Calculated properties

Compound	Symmetry	System	Functional	Result
GaN	-	Zn_{Ga}–Vac_{Ga} center, charge -1, spin 3/2, about C1 symmetry, nucleus: Ga with 4 N at 1.90 to 1.96 Å, 1.9 Å from the atom with the most spin	DD-PBE0 on HSE06 geometries	e²qQ/h for ⁶⁹Ga -11.5 MHz; net spin within the atom's Voronoi cell -0.001 electrons
β-Ga2O3	C2/m	Ag on Ga's site, charge -1, spin 1/2, on the Ga site with 6 O at a mean 2.00 Å, about C1 symmetry, nucleus: Ga with 6 O at 1.95 to 2.10 Å, 3.14 Å from the atom with the most spin	HSE06	e²qQ/h for ⁶⁹Ga 14.4 MHz; EFG asymmetry parameter η 0.38; net spin within the atom's Voronoi cell -0.002 electrons; integrated s spin density inside the atomic PAW sphere -0.001 electrons; p-projected spin magnetization within the atom's PAW sphere -0.001 electrons